DFT results

With TASK, we obtain for C4H21NO6 (P21/m) (P = 2 GPa) a conduction-band effective mass of 0.90 m_e.
Calculations on C10H22MgN4O16P4 (P-1) (at 8 GPa) with DFT (LDA) (remark: doubtful) yield a conduction-band effective mass of 5.85 m_e.
With mBJ, we obtain for Na4SO5 (I4) a conduction-band effective mass of 0.94 m_e.
Calculations on C4Br2F6Te (C2/c) with SG4 (remark: doubtful) yield a conduction-band effective mass of 3.74 m_e.
Calculations on K2NaGeOF5 (I4mm) ((110) in-plane biaxial strain of +1.5%) with hybrid DFT (HSE06) yield a conduction-band effective mass of 0.54 m_e.
With DFT (LDA), we obtain for LiSb3O8 (C2/m) a conduction-band effective mass of 0.29 m_e.
Calculations on cubic perovskite TlMnCl3 (Pm-3m) with DFT-PBEsol yield a conduction-band effective mass of 1.35 m_e.
Calculations on Zr2Mo3WO16 (P1) (-0.5% biaxial strain in the (001) plane) with DFT (r2SCAN) yield a conduction-band effective mass of 1.81 m_e.